Computed values

We ran r2SCAN+rVV10 on YZrSb$_2$ in R-3m and found that its interband ε2 (3 eV) is 12 and its interband ε2 (5 eV) is 9.4.

When NiP3O9 in Pccn is calculated with r2SCAN+U, the energy of formation is -2.09 eV/atom.

When CsAuUTe$_3$ in Cmcm is calculated with HSE06, the computed band gap is 1.32 eV.

We ran r²SCAN on the 99Ru Mössbauer spectrum of Ra2CeRuO6 in Fm-3m and found that its isomer shift against Ru metal (Ru) is -0.23 mm/s, its quadrupole coupling (Ru) is -1.19 mm/s, its field gradient Vzz (Ru) is -15.3 ×10²¹ V/m² and its field gradient's asymmetry (Ru) is 0.00.

We ran r²SCAN on RbYb(SO$_4$)$_2$ in P2/c and found that its distance to the next valence band of its spin is 0.00 eV and its distance to the valence top of the other spin is 0.13 eV.

When Eu$_3$Zr(PO$_4$)$_4$ in Cm is calculated with r²SCAN, the states at the Fermi level is 0.58 per eV per atom.

When LaMn2C2 in I4/mmm is calculated with r²SCAN, the volume is 13.0 Å³/atom.

We ran r²SCAN on CaZnHf$_2$N$_4$ in Cmcm and found that its electrons per atom (filled shells, Zn 3d) is 9.9, its band centre from the valence band top (filled shells, Zn 3d) is -6.67 eV, its electrons per atom (filled shells, Hf 5d) is 2.1, its band centre from the valence band top (filled shells, Hf 5d) is -3.45 eV, its electrons per atom (filled shells, N 2p) is 4.4 and its band centre from the valence band top (filled shells, N 2p) is -2.73 eV.

We ran GW (G₀W₀@r2SCAN) on Ag2HgGeTe3S in Cm and found that its computed least direct gap is 0.71 eV, its quasiparticle weight at valence top is 0.72, its quasiparticle weight at conduction bottom is 0.74, its computed band gap with spin-orbit coupling is 0.63 eV and its computed least direct gap with spin-orbit coupling is 0.63 eV.

We ran r2SCAN+rVV10 on KCoUTe$_3$ in Cmcm and found that its computed band gap with spin-orbit coupling is 0.00 eV.

We ran r²SCAN on Ir-193 Mossbauer data on ThIrSi$_3$ in I4mm and found that its isomer shift against Ir metal (Ir) is 0.56 mm/s.

When Rb$_3$NaIr$_2$O$_8$ in C2/m is calculated with r²SCAN, the energy above hull is 115 meV/atom, the cohesive energy is 4.04 eV/atom, the density is 5.16 g/cm³ and the formation energy with spin-orbit coupling is -1.176 eV/atom.